First-principles data

crystal  symmetry  system  theory  calculated minimum vertical band gap [eV]  experimental value
germanium carbide  R$\bar{3}$m  +3% uniaxial deformation along [1$\bar{1}$00]  optB86b-vdW  1.052  -
CuAu-ordered AlGaN$_{2}$  -  -  LDA  3.028  -
cubic aluminum phosphide  -  under biaxial strain of +1% in the (001) plane  GW (G0W0@PBE)  3.986  unstrained AlP (F-43m): smallest direct gap = 3.62 eV
Al$_{2}$GaNP$_{2}$  P3m1  under biaxial strain of -2.25% in the (0001) plane  PBE0  1.468  -